crystal  space group  system  theory  remark  result
monoclinic Al7BN8  Cm, monoclinic  Si_N center, an ordered alloy, on the 2a site with 1 B + 3 Al neighbours at a mean 1.83 Å  HSE  an unsure finite-size correction; a charge may not be stable; the host's gap may be too narrow; not checked against measurements  trap level Et − Ev (+5/+4) 1.99 eV; trap depth Ec − Et (+5/+4) 3.06 eV
clean m-ZrO2(-111)  -  surface Zr atom (bonded to 6 O, and to O of the adsorbate; 1.4 Å below the adsorbate-free surface's top heavy atom; one of 2 alike) beside reacted dicobalt hexacarbonyl tert-butylacetylene (rearranged), coverage 0.75 per nm²  r2SCAN on r2SCAN+rVV10 geometries  other products may be lower  ground-state partial charge on Zr from Bader analysis 2.64 e; final-state Bader charge of Zr, including the core-hole charge 2.69 e; initial-state Zr 3d5/2 CLS range over like atoms (max − min) 0.10 eV
isolated V adatom at a close-packed step of the V(110) surface  -  -  r2SCAN+rVV10  this method missed its lab check on barriers; functionals disagree on its spin  interlayer hopping barrier Ea, upper step edge → lower terrace 1.415 eV; step-descent barrier by exchange, from the upper step edge 0.454 eV
Ta(CH3)3Cl2 adsorbed on Al-terminated Al3Ta(110) precovered with 3.6 CH3CH(CH2)CH3 per nm²  -  1.4 nm² cell  r2SCAN+rVV10//rev-vdW-DF2  the same calculation in rev-vdW-DF2 missed its lab check on clean surfaces  adsorbate binding energy (negative = attractive) -0.51 eV
OH-terminated α-cristobalite SiO2(101) with 4.9 OH nm⁻² as single silanols  -  reaction O-Sc(C5H5)2* + H2O → O-Sc(C5H5)(OH)* + CpH (co-reactant's ligand exchange; following O-H* + ScCp3 → O-Sc(C5H5)2* + CpH; the grafted Sc is bonded to one O and one OH of the surface), 1.63 nm² cell  transition-state theory on HSE06-D3(BJ)//r2SCAN+rVV10 with a ωB97M-V cluster correction  r2SCAN+rVV10 missed its lab check on barriers; the products lie above the transition state  log10 of the reaction rate per free site (s⁻¹) from the gas phase at 1 Torr and 300 °C 1.0; log10 of the reaction rate per free site (s⁻¹) from the gas phase at 1 Torr and 400 °C 1.2; log10(k/s⁻¹) from the adsorbed state at 100 °C -3.4; log10(k/s⁻¹) from the adsorbed state at 200 °C -0.2; log10(k/s⁻¹) from the adsorbed state at 300 °C 1.9; log10(k/s⁻¹) from the adsorbed state at 400 °C 3.3
Rh(hfac)(CO)2 adsorbed on Rh(111) precovered with 10.2 Si per nm²  -  1.57 nm² cell, hfac: hexafluoroacetylacetonate  rev-vdW-DF2  the surface itself rearranges  minimum bond length from adsorbed-species rhodium to surface silicon 2.39 Å; minimum bond length from adsorbed-species oxygen to surface silicon 1.67 Å; minimum bond length from adsorbed-species carbon to surface silicon 2.06 Å; longest Rh–C bond in the adsorbed species 1.95 Å; longest C–O bond in the adsorbed species 1.47 Å; Rh-O bond length of the adsorbed species 2.22 Å
IrF adsorbed on Si-terminated IrSi(011) (b < a < c) precovered with 10.2 F nm⁻²  -  1.57 nm² cell  rev-vdW-DF2  the surface itself rearranges; the layer rearranges into a lower form than its reference; the search may have missed a lower arrangement of the layer; may include a further rebuilding of the surface  minimum bond length from adsorbed-species iridium to surface silicon 2.30 Å; shortest adsorbate-surface Ir-Ir bond length 2.52 Å; Ir-F bond length of the adsorbed species 1.88 Å
4H-silicon carbide  -  Si_C–F_C pair, 4H polytype, charge -1, C1 symmetry, atom: the defect's F, with 1 Si as neighbours  RPBE at r2SCAN's lattice  the structure may be metastable in r2SCAN  highest local vibrational mode (LVM) frequency with only this atom allowed to move 651 cm^-1
cadmium telluride (CdTe)  -  P_Te–As_Te pair, charge +1, Cs symmetry, local vibrational mode: the 2nd highest of 4  RPBE at r2SCAN's lattice  -  harmonic mode frequency ω (64-site supercell, Brillouin zone sampled at one point) 283 cm^-1
diamond(111), with one H on each top C atom  -  etch step (*C)3CH + HF(g) → (*C)3CF + H2(g) (HF replacing H), 0.88 nm² cell  r2SCAN+rVV10  its k-points omit Γ, so the gap may be too wide  E_HOMO − E_vac of the slab before reaction -3.98 eV; lowest unoccupied level of the slab relative to the vacuum level before reaction -0.61 eV; highest occupied eigenvalue of the reacted slab, referenced to the vacuum level, with no gas-phase products present -4.30 eV
adsorbate-free hexagonal La2O3(0001)  -  N atom (bonded to 2 H and C, and to La of the surface; donating 2 H bonds to O) of intact adsorbed aniline, coverage 0.83 per nm²  r2SCAN ΔSCF on r2SCAN+rVV10 geometries  not checked against measurements; a little less sure, as it converged slowly  N 1s CLS vs. N bonded to 2 H and C in gaseous benzenamine -1.18 eV; final-state (screening) part of the N 1s shift (relative to N bonded to 2 H and C in gaseous aniline) -1.53 eV
amorphous 1:1:2 indium-gallium-zinc oxide  -  O atom (bonded to 1 In, 1 Ga and 1 Zn; 3.48 Å from the defect) at interstitial H (charge +1; as a hydroxyl; nearest metals In at 2.7 Å, In at 2.8 Å, Zn at 2.9 Å, Zn at 2.9 Å and Ga at 3.1 Å)  LAK on r2SCAN geometries  such values missed their lab check; a learned potential made the glass  ¹⁷O quadrupolar coupling constant C_Q 5.02 MHz
amorphous Ga-Zn-O with Ga:Zn = 1:1  -  Ga atom (bonded to 5 O at 1.83 to 2.19 Å), defect-free, quenched sample 4  HSE06 on r2SCAN geometries  such values missed their lab check; a learned potential made the glass  ⁷¹Ga quadrupole coupling constant (C_Q) -18.0 MHz
amorphous 3:2:1 indium-gallium-zinc oxide  -  O atom (bonded to 2 In and 2 Ga; 2.69 Å from the defect) at an O vacancy (charge 0; the missing O was bonded to 2 In and 2 Ga; nearest metals Ga at 1.7 Å, Ga at 1.8 Å, In at 2.0 Å, In at 2.4 Å and In at 3.5 Å)  r²SCAN  such values missed their lab check; a learned potential made the glass; includes a lasting rearrangement of the glass  ¹⁷O quadrupolar coupling constant C_Q -3.48 MHz; electric-field-gradient (EFG) asymmetry η 0.86
vapor-phase protolysis WO2Cl2 + (CH3)2NNH2 -> WO2(CH3N(CH3)NH)Cl + HCl  -  -  ωB97X-D3(BJ)  -  entropy of reaction at 298 K and 1 bar -30.3 J/(mol K); ΣZPE(products) − ΣZPE(reactants) -12.0 kJ mol⁻¹
an O vacancy in amorphous In-Ta oxide (In:Ta = 5:1)  -  Fermi level at the conduction band minimum, against ½O2  HSE  a learned potential made the glass; not checked against measurements; single trapped electrons weren't searched, and may be lower in hybrids; some of its traps are shallow in r2SCAN, and may ionise in a larger cell; at some sites another trap is over 1 eV lower  root-mean-square deviation of the formation energy from its site average, charge 0 0.63 eV
clean β-Si3N4(0001) surface  -  F atom (in F4Mo; bonded to Mo, and to Si of the surface) of reacted MoF6 (split into F3Mo (on N) and 3 × F (on Si)), coverage 0.67 per nm²  PBEsol ΔSCF on r2SCAN+rVV10 geometries  its lab check passed, but had no case like this; the surface is metastable, as it has a lower form; other products may be lower  binding energy Eb of the fluorine 1s level with respect to the vacuum level of the surface without adsorbates (calibrated to one measured line) 692.55 eV
cubic ruthenium monosilicide (RuSi)  Pm-3m, cubic  Ta_Si center, rich limits set by the pure elements or spontaneous vacancies, ignoring other compounds  PBEsol on r2SCAN geometries  not checked against measurements; may not be converged with the cell's size  solution energy of Ta under Ru-rich conditions, relative to bulk Ta 0.20 eV; solution energy of Ta under Si-rich conditions, relative to bulk Ta 1.12 eV
zircon-type ZrSiO4  -  La_Zr–F_O pair, charge +1, spin 1/2, about C1 symmetry, nucleus: F with 1 Si at 1.65 Å, 1 La at 2.41 Å and 1 Zr at 2.48 Å, part of the defect, 5.44 Å from the atom with the most spin  HSE  the defect's images may have set the spin's place; in a test radical the isotropic part was over 25% off the all-electron value  a_iso(¹⁹F) -0.10 MHz; anisotropic ¹⁹F hyperfine constant b (A∥ = a + 2b) 0.42 MHz
amorphous In-Ga-Zn oxide (In:Ga:Zn = 1:4:1)  -  Zn atom (bonded to 5 O at 1.89 to 2.22 Å), defect-free, quenched sample 5  HSE06 on r2SCAN geometries  such values missed their lab check; a learned potential made the glass  nuclear quadrupole coupling constant C_Q of ⁶⁷Zn -22.2 MHz
the gas-phase ligand exchange AlH2(CH3) + SiH4 → AlH3 + SiH3CH3  -  -  transition-state theory with Eckart tunneling on ωB97M-V//ωB97X-D3(BJ)  not checked against measurements  high-pressure-limit log₁₀(reaction efficiency per collision) at 100 °C -17.9; high-pressure-limit log₁₀(reaction efficiency per collision) at 200 °C -15.0; high-pressure-limit log₁₀(reaction efficiency per collision) at 300 °C -13.1; high-pressure-limit log₁₀(reaction efficiency per collision) at 400 °C -11.8
cleavage of the Ge–Ge bond in Ge(GeH3)(OH)2-GeH3 (Ge cluster model) by HF in aqueous solution  -  1 further explicit water, etchant at 1 mol/L, an alternative to the lowest path found, direct path with no adduct  ωB97M-V/C-PCM//B3LYP-D4  this method missed its lab check; ωB97M-V's barriers for Ge and SiGe are far above those from measured etch rates  ΔG‡ at 25 °C (maximum rise in G from the reactants or any prior minimum) 202.4 kJ mol⁻¹
amorphous 2:3:1 indium-gallium-zinc oxide  -  In atom (bonded to 5 O; 2.65 Å from the defect) at interstitial H (charge +1; as a hydroxyl; nearest metals Ga at 2.4 Å, Ga at 2.5 Å, In at 2.7 Å, Ga at 2.9 Å and Ga at 3.0 Å)  LAK on r2SCAN geometries  such values missed their lab check, which had only other elements; a learned potential made the glass  C_Q(¹¹⁵In) 251 MHz
unmodified gold (111)  -  ordered monolayer of the alcohol C8H18O (R-OH → RO* + ½ H2, R = octyl), 3.92 molecules per nm², 2 per cell  rev-vdW-DF2  not checked against measurements; without the herringbone reconstruction  reaction energy per molecule relative to the uncoated surface and gas-phase molecules (negative = favorable) 0.29 eV; grafting energy per unit area from the vapour onto the ungrafted surface (negative = favourable) 1.1 eV/nm²; substrate workfunction (WF) before SAM deposition 5.49 eV